ZnCoGe (P4/nmm) by r2SCAN => distance between the nearest cobalt and germanium atoms 2.40 Å, distance between the nearest zinc and germanium atoms 2.52 Å
ScMgHfAg (P4mm) by r2SCAN => Sc 3d partial density of states at the Fermi level per eV per Sc atom 0.92, Hf 5d partial density of states at the Fermi level per eV per Hf atom 1.19, Ag 4d partial density of states at the Fermi level per eV per Ag atom 0.035